1. clean Ge(001)-(2×1) apart from the reaction site, reaction NH2* → NH* + H* (decomposition of an adsorbed fragment; the group's H moves to a surface Ge atom that is two bonds from its site, and its N atom bonds to a surface Ge atom that is bonded to its site) at neighbouring atoms of two dimers in one row (Ge-NH2 and Ge-H), surface supercell of 2.56 nm²: HSE06-D3(BJ)//r²SCAN+rVV10 (remark: r2SCAN+rVV10 missed its lab check on barriers; a spin crossing wasn't calculated; a state with two lone dangling bonds may have a lower, spin-polarized form; its electronic state is in doubt; may be too high, as neighbouring dimers tilt alike at a saddle) activation energy of the reverse reaction 1.15 eV
2. hydroxylated monoclinic HfO2(-111), with 2.3 terminal OH and 2.3 bridging OH per nm², reaction O-SiH(NMe2)2* + H2O → O-SiH(NMe2)(OH)* + HNMe2 (co-reactant's ligand exchange; following O-H* + SiH(NMe2)3 → O-SiH(NMe2)2* + HNMe2; the grafted Si is bonded to one O of the surface), 1.31 nm² cell: rev-vdW-DF2//r²SCAN+rVV10 (remark: r2SCAN+rVV10 missed its lab check on barriers; a higher saddle may lie on the way; the barrier may be largely the molecule's release from another site; the by-product is still bonded) back-reaction barrier from the surface-bound products 0.56 eV
3. non-crystalline SiO2 with free OH at an areal density of 1.4 nm⁻², etch step (*O)3SiF + HF(g) + NH3(g) → (*O)2SiF2 + *OH + NH3(g) (HF breaking the Si-O back bond, with NH3 as the proton's relay), cleavage of the 1.65 Å bond of the Si initially coordinated by F at 1.58 Å and O at 1.63, 1.63 and 1.65 Å, cell area 1.45 nm²: HSE06-D3(BJ)//r²SCAN+rVV10 with a CCSD(T) cluster correction (remark: r2SCAN+rVV10 missed its lab check on barriers; a barrierless path may exist; a higher saddle may lie on the way; one patch of a glass that a learned potential made; one site of one small amorphous model; the saddle covers only a later part of the step; the saddle covers only part of the step; the surface is metastable, as it has a lower form) energy barrier for the back reaction from the adsorbed product complex 1.39 eV
4. H-terminated Si0.5Ge0.5(100)-(2×1) with one H per dimer atom, etch step (*Si)Ge(OH)3 + H2O(g) + H2O(g) → *SiH + Ge(OH)4(g) + H2O(g) (H2O breaking the last Ge-Si back bond, with a second H2O as the proton's relay; once the site has reacted with 2 H2O), at the Ge atom initially coordinated to three O at 1.78, 1.79 and 1.80 Å and one Si at 2.39 Å, breaking the 2.39 Å bond, 1.22 nm² supercell: HSE06-D3(BJ)//r²SCAN+rVV10 with a ωB97M-V cluster correction (remark: r2SCAN+rVV10 missed its lab check on barriers; a lower path may exist; may include the relief of strain in an etched pit; one random arrangement of the alloy) energy barrier for the back reaction from the adsorbed product complex 1.88 eV